Simulation summary

An O atom (neighbours Zn at 1.94 Å (which has 4 O), Ga at 1.99 Å (5 O), In at 2.06 Å (5 O); 2.38 Å from the defect) at an O vacancy holding one H (charge -1; as H on metal; the missing O was bonded to 3 In and 1 Zn; nearest metals In at 2.2 Å, In at 2.2 Å, Zn at 2.3 Å, In at 2.3 Å and Ga at 3.2 Å) in a-InGaZnO (In:Ga:Zn = 4:2:3) was studied in r2SCAN ΔSCF (remark: not checked against measurements; a learned potential made the glass; it may ionize in a larger cell; metals trap two of the electrons, and in HSE06 such forms are almost never as stable as charge +1; without the cell's charged background, about 0.2 eV higher per unit of positive charge), where its XPS chemical shift ΔEb of the O 1s level relative to its mean in the defect-free film equals -0.76 eV.

In–N bond rupture by aqueous HF₂⁻ attack on the [In(OH)₃–NH₂]⁻ cluster used to model InN in alkali (pathway with the entering group first bound to the metal, at 1 M etchant with 3 more explicit waters) was studied in ωB97M-V/SMD//B3LYP-D4 (remark: this method missed its lab check; the change with temperature is unreliable; continuum solvation is poor at so high a charge; the metal has fewer neighbors than in many solids, so may react far more easily than its film; the metal may hold too few waters; ωB97M-V's barriers on metals are below measured ones), where its Gibbs free energy barrier at 80 °C (largest rise from the reactants or any preceding minimum) equals 29.5 kJ/mol and its decadic logarithm of the Eyring–Polanyi rate per bond in s⁻¹ at 80 °C with etchant at 1 mol dm⁻³ equals 8.5.

Within scalar-relativistic r2SCAN, the Pd–Ag pair (neutral atoms, isolated) (silver projectile, palladium target at rest, energies in the laboratory system, classical scattering by the repulsive branch of the lowest state identified) (remark: not checked against measurements) is found to have a Sn(E = 201 eV) of 512 eV Å², a Sn(E = 604 eV) of 988 eV Å², a Sn(E = 2014 eV) of 1870 eV Å² and a Sn(E = 6041 eV) of 3100 eV Å².

Within PBEsol, polar o-Hf₀.₅Zr₀.₅O₂ co-doped with cation-site Gd (6.25%) and anion-site F (3.12%) (unstressed, a single quasi-random Hf₁₅Zr₁₅Gd₂O₆₂F₂ supercell, uniform P reversal in which polar and spacer layers trade places) (remark: not checked against measurements) is found to have an activation barrier for ferroelectric switching of 68.2 meV per formula unit, an E_reversed − E_initial (dopants fixed in place) of 35.9 meV per formula unit and a switched charge density along c divided by two (Ps) of 51.3 μC/cm2.

O on As's site next to Si on Al's site in zinc-blende AlAs (F-43m) (charge +1, C3v symmetry, local vibrational mode: the 5th highest of 5, 2-fold degenerate, in a phonon gap) was studied in r²SCAN (remark: its lab check passed, but had no case like this), where its harmonic ¹⁶O → ¹⁸O isotope shift for the defect O atom equals -1.8 cm⁻¹.

the L12 Al3Sc(111) / 3 atomic planes of Ta-terminated rock-salt TaN(111) / L12 Al3Sc(111) junction (listed from the bottom up, matched at 4:13:4 surface cells, strained by up to 2.1%, each crystal's close-packed rows turned from the last one's by 14° then 14°, the two leads aligned) was studied in r2SCAN + Landauer transport (remark: this method missed its lab check on sharp joins of pure metals; an idealized interface), where its area-normalized resistance equals 2.43 fΩ m², its average reflection probability R equals 56.6 % and its ballistic Landauer conductance per unit area equals 0.2332 ×10¹⁵ S/m².

Within HSE06-D3(BJ)//r2SCAN+rVV10, the etch step (*O)2SiF2 + ClF3(g) → (*O)SiF3 + *OClF2 (ClF3 breaking the Si-O back bond; once the site has reacted with 1 HF) on (101)-oriented SiO₂ in the alpha-cristobalite phase with 4.9 surface F atoms per nm² (supercell cross-section 1.63 nm²) is found to have a calculated thin-slab energy gap before the reaction step, taking surface states into account of 8.18 eV, a HOMO level of the slab before the etch step (E_vac = 0) of -10.2 eV and a slab LUMO energy vs. vacuum before the reaction step of -2.02 eV.

Within r2SCAN with HSE06 band edges + a polaron self-interaction correction, a Sr substitutional on Si in α-Si₃N₄ (#159) (6c Wyckoff site, 4 N neighbors at an average of 1.74 Å, chemical potentials referenced to the elemental phases (Δμi = 0)) (remark: not converged with the cell's size; not checked against measurements) is found to have a midgap formation energy of 4.07 eV and an energetically most favorable charge state, Fermi level halfway between VBM and CBM of -1 e.